Computed values

DFT-HSE06 run on monoclinic AlNb2O8Sc (Cm, no. 8), point defect Se(O) (site 5 of 8), 1 in 32 finished: computed largest Eg near the Fermi energy = 2.738 eV, computed highest occupied to lowest unoccupied eigenvalue gap = 2.738 eV
DFT-HSE06 run on orthorhombic BrCl3PdTl2 (Amm2, no. 38), point defect Se(Br), 1 in 4 (remark: doubtful: it includes the strain energy of another functional's geometry) finished: substitutional energy = 1.81 eV
DFT-r2SCAN run on tetragonal AuCu4Y5 (P4/mmm, no. 123) finished: lattice parameter a = 3.491 Å, lattice parameter c = 17.47 Å, theoretical density = 6.987 g cm⁻³, mean nearest-neighbour distance = 3.013 Å, shortest interatomic distance d_min = 2.997 Å
DFT-r2SCAN run on Ba3In2WO9 (P-3m1), neutral Ba vacancy (site 2 of 2), 45-atom cell finished: average outward displacement of the defect's nearest neighbors = 0.121 Å, maximum host-atom displacement = 0.234 Å
DFT-PBEsol run on Pd2Au3Cu (C2/m), neutral Au-on-Pd antisite (site 3 of 3), 36-atom cell finished: N(E) within ~0.4 eV of EF = 0.424 states/eV per atom
BEEF-vdW run on monoclinic InN7Sc4Y2 (C2/m, no. 12), neutral point defect V(Sc) (site 1 of 2), 42-atom cell (remark: doubtful: the moment doesn't fit the electron count, so bands are partly filled on this k-mesh) finished: total spin magnetic moment of the cell = 1.137 μ_B, highest spin moment of any atom = 0.114 μ_B
DFT-PBEsol run on orthorhombic AuGa2LaPt (Cmme, no. 67), point defect Ir(Pt), 1 in 6 finished: substitutional energy = 0.88 eV
DFT-HSE06 run on Au8Cu2Mn, (110)-oriented film, about 8 Å thick (on the ordered crystal's own axes), with Hg for the outermost Au finished: total magnetic moment per atom = 0.42 μB/atom
DFT-PBEsol run on hexagonal Sc3Zr (P6_3/mmc, no. 194) finished: computed electronic band gap = 0.00 eV
MACE-MPA-0+D3(BJ) (machine-learned potential) run on wolframite-type O4ScTa finished: compression modulus = 171 GPa
SevenNet-0 (machine-learned potential) run on V12ZnHg3N2 (I4mm) finished: formation energy per atom = -0.15 eV/atom
DFT-HSE06 run on hexagonal AlGa2Zr6(10-10) slab (P-62m, no. 189), 6.5 Å film finished: E_vac − EF = 3.49 eV